First-principles data

compound, case, theory, remark, result
*CHCHCHCHCHO → *CHCHCHCHCO + *H over Pt(111), -, rev-vdW-DF2, -, C-H distance in the transition state (breaking bond) 1.45 Å; magnitude of the transition state's imaginary frequency (rigid slab) 521 cm-1; net Bader charge on the adsorbate in the transition state -0.06 e; zero-point correction to the forward barrier -0.15 eV
H transfer to the surface (Ta(CH3)3Cl2* → Ta(CH2)(CH3)2Cl2* + H*) on the Si-terminated TaSi2(10-12) slab with a preadsorbed Ta layer of 17.7 atoms nm⁻², A = 1.53 nm², rev-vdW-DF2, the layer has a lower arrangement that the search missed, C-H distance in the transition state (breaking bond) 1.60 Å; magnitude of the transition state's imaginary frequency (rigid slab) 892 cm-1; net Bader charge on the adsorbate in the transition state -1.58 e; zero-point correction to the forward barrier -0.09 eV
the reaction CH2CNCH2* → CH2NCCH* + H* on Al/Cu-terminated η2-CuAl(001) (axes b < c < a), -, rev-vdW-DF2, -, C-H distance in the transition state (breaking bond) 1.48 Å; magnitude of the transition state's imaginary frequency (rigid slab) 1106 cm-1; net Bader charge on the adsorbate in the transition state -1.61 e; zero-point correction to the forward barrier -0.23 eV
the reaction CH3CN* → CH2CN* + H* on Ni/Si-terminated NiSi(010) (axes b < a < c), -, rev-vdW-DF2, -, C-H distance in the transition state (breaking bond) 1.55 Å; magnitude of the transition state's imaginary frequency (rigid slab) 1024 cm-1; net Bader charge on the adsorbate in the transition state -1.91 e; zero-point correction to the forward barrier -0.17 eV
formation of cyclo[CH2CH2CH2CH2CH]* and H* from cyclo[CH2CH2CH2CH2CH2]* on the Sc/Si-terminated ScSi(010) slab (bulk axes c < a < b), -, rev-vdW-DF2, -, C-H distance in the transition state (breaking bond) 1.75 Å; magnitude of the transition state's imaginary frequency (rigid slab) 894 cm-1; net Bader charge on the adsorbate in the transition state -0.78 e; zero-point correction to the forward barrier -0.23 eV
(CH3)2NNH2* → CH3N(CH2)NH2* + H* on Ru(0001) precovered with 2.9 PF3/nm², A = 1.02 nm², rev-vdW-DF2, -, C-H distance in the transition state (breaking bond) 1.49 Å; magnitude of the transition state's imaginary frequency (rigid slab) 995 cm-1; net Bader charge on the adsorbate in the transition state 0.14 e; zero-point correction to the forward barrier -0.15 eV
the reaction CH2CF2* → CHCF2* + H* on Ir(100), -, rev-vdW-DF2, -, C-H distance in the transition state (breaking bond) 1.53 Å; magnitude of the transition state's imaginary frequency (rigid slab) 789 cm-1; net Bader charge on the adsorbate in the transition state -0.40 e; zero-point correction to the forward barrier -0.15 eV
reaction Mo(C6H6)2* + O* → Mo(cyclo[CCHCHCHCHCH])(C6H6)* + OH* on Mo(321) precovered with 10.8 O per nm², A = 1.67 nm², rev-vdW-DF2, "the barrier may be too high, as the path starts above the reactants' lowest state", C-H distance in the transition state (breaking bond) 1.44 Å; H-O distance in the transition state (forming bond) 1.18 Å; magnitude of the transition state's imaginary frequency (rigid slab) 1027 cm-1; net Bader charge on the adsorbate in the transition state -0.38 e; zero-point correction to the forward barrier -0.16 eV
reaction Mo((CH3)3CN)2(N(CH3)2)2* → Mo((CH3)3CN)2(CH3NCH2)(N(CH3)2)* + H* on Si-terminated tetragonal MoSi2(112) precovered with 2.4 N(CH3)2 per nm², A = 1.65 nm², rev-vdW-DF2, -, C-H distance in the transition state (breaking bond) 1.89 Å; magnitude of the transition state's imaginary frequency (rigid slab) 193 cm-1; net Bader charge on the adsorbate in the transition state -1.37 e; zero-point correction to the forward barrier -0.12 eV
the reaction Ni(C2H5)Cl* → Ni(C2H4)Cl* + H* on Ni(111), -, rev-vdW-DF2, -, C-H distance in the transition state (breaking bond) 1.41 Å; magnitude of the transition state's imaginary frequency (rigid slab) 633 cm-1; net Bader charge on the adsorbate in the transition state -0.44 e; zero-point correction to the forward barrier -0.13 eV
reaction Hf(CH3O)(MeCp)2(CH3)* → Hf(cyclo[C(CH2)CHCHCHCH])(CH3O)(MeCp)(CH3)* + H* on Si-terminated HfSi(210) (axes b < c < a), -, rev-vdW-DF2, -, C-H distance in the transition state (breaking bond) 1.63 Å; magnitude of the transition state's imaginary frequency (rigid slab) 1015 cm-1; net Bader charge on the adsorbate in the transition state -0.80 e; zero-point correction to the forward barrier -0.21 eV
CH3OH(a) → CH2OH(a) + H(a) on Rh(211) precovered with 1.7 hexafluoroacetylacetonato ligands/nm², "1.78 nm² cell, hfac: hexafluoroacetylacetonate", rev-vdW-DF2, "the layer has a lower arrangement that the search missed; the layer rearranges into a higher form than its reference, and a lower one may exist; the search may have missed a lower arrangement of the layer", C-H distance in the transition state (breaking bond) 1.45 Å; magnitude of the transition state's imaginary frequency (rigid slab) 825 cm-1; net Bader charge on the adsorbate in the transition state 0.15 e; zero-point correction to the forward barrier -0.19 eV
reaction Ti(CH3CH(CH3)O)4* → Ti(CH3CH(CH2)O)(CH3CH(CH3)O)3* + H* on Si/Ti-terminated Ti5Si3(0001), -, rev-vdW-DF2, the program warned about an electronic state, C-H distance in the transition state (breaking bond) 1.41 Å; magnitude of the transition state's imaginary frequency (rigid slab) 945 cm-1; net Bader charge on the adsorbate in the transition state -1.16 e; zero-point correction to the forward barrier -0.19 eV
reaction Sc(Me-amd)3* → Sc(CH3NC(CH3)NCH2)(Me-amd)2* + H* on Al/Sc-terminated Al3Sc(111) precovered with 15.3 Al per nm², "2.03 nm² cell, Me-amd: N,N'-dimethylacetamidinate", rev-vdW-DF2, "the surface itself rearranges; the layer rearranges into a higher form than its reference, and a lower one may exist", C-H distance in the transition state (breaking bond) 1.92 Å; magnitude of the transition state's imaginary frequency (rigid slab) 557 cm-1; net Bader charge on the adsorbate in the transition state -1.28 e; zero-point correction to the forward barrier -0.21 eV
reaction Ni(CH2CHCH2)(Cp)* → Ni(CH2CCH2)(Cp)* + H* on Ni-terminated δ-Ni2Si(100) (axes b < a < c) precovered with 13.4 Si per nm², A = 1.05 nm², rev-vdW-DF2, the surface itself rearranges, C-H distance in the transition state (breaking bond) 1.35 Å; magnitude of the transition state's imaginary frequency (rigid slab) 646 cm-1; net Bader charge on the adsorbate in the transition state -0.79 e; zero-point correction to the forward barrier -0.23 eV
*CH3C(CH2)(CH3)NH2 + *O → *CH3C(CH)(CH3)NH2 + *OH on W(110), -, rev-vdW-DF2, -, C-H distance in the transition state (breaking bond) 1.59 Å; H-O distance in the transition state (forming bond) 1.17 Å; magnitude of the transition state's imaginary frequency (rigid slab) 1155 cm-1; net Bader charge on the adsorbate in the transition state -1.40 e; zero-point correction to the forward barrier -0.13 eV
the reaction CH3NC(CH3)O* → CH3C(O)NCH2* + H* on Cu(111), -, rev-vdW-DF2, -, C-H distance in the transition state (breaking bond) 1.85 Å; magnitude of the transition state's imaginary frequency (rigid slab) 652 cm-1; net Bader charge on the adsorbate in the transition state -0.66 e; zero-point correction to the forward barrier -0.20 eV
CH3N(CH3)CH2CH2(a) → CH3N(CH3)CHCH2(a) + H(a) on the Al-terminated (10-11) face of Ni2Al3, -, rev-vdW-DF2, "the barrier may be too low, as DFT didn't follow the whole path", C-H distance in the transition state (breaking bond) 1.77 Å; magnitude of the transition state's imaginary frequency (rigid slab) 387 cm-1; net Bader charge on the adsorbate in the transition state -0.80 e; zero-point correction to the forward barrier -0.18 eV